First-principles data

MnFe₂ (Fmmm, #69) ((001) in-plane biaxial strain of +1.6%, no out-of-plane cell relaxation) was studied in PBEsol, where its nearest-neighbor distance averaged over all atoms equals 2.423 Å, its shortest Mn–X distance (X in the first shell) equals 2.423 Å and its maximum first-shell Mn–neighbour separation r_max equals 2.433 Å.
CrRh₄NiAl₂ (P4/mmm, #123) (with the lattice vectors of CrRh₄NiGa₂) was studied in PBEsol, where its nearest-neighbor distance averaged over all atoms equals 2.567 Å and its mean distance between the aluminum site and the 8 closest atoms equals 2.568 Å.
Within PBEsol, CoMn (P3m1) (+2.4% biaxial strain in the (10-10) plane, other dimensions held) is found to have a nearest-neighbor distance averaged over all atoms of 2.434 Å, a shortest Mn–X distance (X in the first shell) of 2.409 Å and a maximum first-shell Mn–neighbour separation r_max of 2.517 Å.
Ge₂ZnO₃ (P2₁/m, #11) (with the lattice vectors of Sn₂ZnO₃) was studied in r2SCAN+rVV10, where its nearest-neighbor distance averaged over all atoms equals 2.001 Å and its mean distance between the germanium site and the 4 closest atoms equals 2.107 Å.
Within r2SCAN+rVV10, tin ditelluride (P6₃mc, #186) ((0001) in-plane biaxial strain of -3%, no out-of-plane cell relaxation) is found to have a nearest-neighbor distance averaged over all atoms of 2.931 Å, a shortest Sn–X distance (X in the first shell) of 2.928 Å and a maximum first-shell Sn–neighbour separation r_max of 2.938 Å.
Zn₃CdIr₄Rh₄Al₄ (P4̄3m, #215) (with the lattice vectors of Mg₃CdIr₄Rh₄Al₄) was studied in r2SCAN, where its nearest-neighbor distance averaged over all atoms equals 2.609 Å and its mean distance between the zinc site and the 8 closest atoms equals 2.620 Å.
Within r2SCAN, Nb3WSi2C6 (P3m1) (+1.5% shear strain between [11-20] and [0001]) is found to have a nearest-neighbor distance averaged over all atoms of 1.985 Å, a shortest C–X distance (X in the first shell) of 1.891 Å and a maximum first-shell C–neighbour separation r_max of 2.117 Å.
AgNa₂AsS₄ (Pmn2₁, #31) (with the lattice vectors of AgCu₂AsS₄) was studied in r2SCAN, where its nearest-neighbor distance averaged over all atoms equals 2.325 Å and its mean distance between the sodium site and the 4 closest atoms equals 2.723 Å.